DFT results

Within rev-vdW-DF2, the band of the rock of NH2 bonded to Si (mixed with the Si-N stretch of NH bonded to Hf and Si; the lower in wavenumber of 2 such; one mode per cell) at the reacting site after the step N-H* + HfCp(NMe2)3 → N-Hf(C5H5)(NMe2)2* + HNMe2 on β-Si3N4(0001) with 6.0 NH2 and 6.0 NH per nm² (1.5 nm² cell) (remark: such values missed their lab check in r2SCAN+rVV10; the product may have lower forms) is found to have a harmonic normal-mode frequency of 855 1/cm.
Within GGA-PBEsol, the band of the O-H stretch of OH bonded to Si (one mode per cell) at the reacting site before the step O-SiMe3* + SiH2Cl2 → O-SiH2Cl* + SiMe3Cl (earlier: SiMe3(NMe2) binds at O-H and loses NMe2 as HNMe2) on SiO2(101) (α-cristobalite, 4.9 single silanols/nm²) (1.6 nm² surface cell) (remark: such values missed their lab check in r2SCAN+rVV10) is found to have a harmonic normal-mode frequency of 3652 1/cm.
The band of the antisymmetric deformation of CH3 bonded to N (the lower in wavenumber of 2 such; one mode per cell) at the reacting site after the step Hf(NMe2)4 → Hf(NMe2)3* + NMe2* on O/Ru(0001) at θ = 1/4 ML, hcp hollow sites, (2×2) (1.0 nm² surface cell) was studied in r2SCAN+rVV10 (remark: such values missed their lab check in r2SCAN+rVV10; the product may have lower forms), where its harmonic normal-mode frequency equals 1357 1/cm and its harmonic frequency with H replaced by D equals 978 1/cm.
The band of the bend of OH bonded to Si (9 modes per cell) at the reacting site before the step O-H* + MoO2Cl2 → O-MoO2Cl* + HCl on OH/4H-SiC(0001) (1 ML, Si on-top sites) (1.0 nm² surface cell) was studied in r2SCAN+rVV10 (remark: an idealized termination), where its intensity-weighted average harmonic wavenumber equals 1049 1/cm and its harmonic frequency with H replaced by D equals 775 1/cm.
Within GGA-PBEsol, the band of the antisymmetric Mo-F stretch of F bonded to Mo (mixed with the Mo-O stretch of OH bonded to Hf and Mo; one mode per cell) at the reacting site after the step O-MoF5* + H2O → O-MoF4(OH)* + HF (earlier: MoF6 binds at O-H and loses F as HF) on OH-covered monoclinic HfO2(-111) (2.3 terminal OH nm⁻², 2.3 bridging OH nm⁻²) (1.3 nm² surface cell) (remark: such values missed their lab check in r2SCAN+rVV10; other bonds also changed, which the equation doesn't show; the product may have lower forms) is found to have a harmonic normal-mode frequency of 619 1/cm.
The band of the bend of OH bonded to two Al (the 3rd highest in wavenumber of 3 such; 2 modes per cell) at the reacting site before the step Ru(dmbd)(CO)3 → Ru(dmbd)(CO)2* + CO (dmbd = 2,3-dimethylbutadiene) on hydroxylated (0001) surface of α-Al2O3 at a bridging OH coverage of 15.3 nm⁻² (1.4 nm² surface cell) was studied in GGA-PBEsol (remark: such values missed their lab check in r2SCAN+rVV10; less sure, as it couples to atoms that were held), where its intensity-weighted average harmonic wavenumber equals 737 1/cm.
Within GGA-PBEsol, the band of the bend of GeH bonded to three Si (2 modes per cell) at the reacting site after the step H2O(g) → OH* + H* (at the two atoms of one dimer (bare Si and bare Ge)) on Si(001)-2×1 surface without adsorbates (2.4 nm² surface cell) (remark: the product may have lower forms) is found to have an intensity-weighted average harmonic wavenumber of 541 1/cm.
The band of the antisymmetric C-H stretch of CH2 bonded to C and Ir (one mode per cell) at the reacting site after the step Ru(EtCp)2 → C14H17Ru* + H* (Ru(EtCp)2 dissociates at a C-H bond of an ethyl's CH3) on Ir(111), with a quarter layer of O in fcc hollows (2×2) (1.0 nm² cell) was studied in r2SCAN+rVV10 (remark: such values missed their lab check in r2SCAN+rVV10; the product may have lower forms), where its harmonic normal-mode frequency equals 3065 1/cm, its anharmonicity-corrected wavenumber (Morse model) equals 2931 1/cm and its harmonic frequency with H replaced by D equals 2272 1/cm.
The band of the symmetric C-H stretch of CH3 bonded to N (one mode per cell) at the reacting site after the step SiMe3(NMe2) → SiMe3* + NMe2* on half a monolayer of O in threefold-hollow sites on Mo(110), 2×1 (1.1 nm² surface cell) was studied in r2SCAN+rVV10 (remark: such values missed their lab check in r2SCAN+rVV10; the product may have lower forms), where its harmonic normal-mode frequency equals 2978 1/cm, its anharmonicity-corrected wavenumber (Morse model) equals 2839 1/cm and its harmonic frequency with H replaced by D equals 2135 1/cm.
Within GGA-PBEsol, a Li_{i}-Si_{Ge} pair in diamond-cubic Ge (space group No. 227) (at the measured lattice, charge +1, C2v symmetry, local vibrational mode: the 3rd highest of 6) is found to have a harmonic frequency calculated in the 64-atom host supercell with one k-point of 363 1/cm.